| Compound | Space group | Functional | RI (long-wavelength limit) | High-frequency dielectric constant | Index of refraction at 589 nm | Optical birefringence (λ → ∞) | Δn at 589 nm | Direct absorption onset at α = 1 μm⁻¹ [eV] |
|---|---|---|---|---|---|---|---|---|
| CaTiTa(PO4)3 | R3c | r2SCAN+U shifted to the HSE06 gap | 1.73 | 3.00 | 1.87 | 0.075 | 0.130 | 2.06 |